Calculated properties

Al2 O3, knocked-on aluminum atom, structure: corundum, PKA coordination: 6 O, cell: 190 atoms, temperature: 0 K, recoil angle to [10-10]: ~3°, angle from head-on to a bonded neighbor: 37°, impact parameter: 0.6 Å (Al atom 2.7 Å ahead), recoil energy: 88.7 eV, one trajectory by r2SCAN molecular dynamics → number of vacant Al sites left 1, number of vacant O sites left 0.00, number of atoms left out of place (interstitial, shifted or on another element's site) 1, number of atoms that took a like atom's site 2, final distance of the struck atom from its site 2.6 Å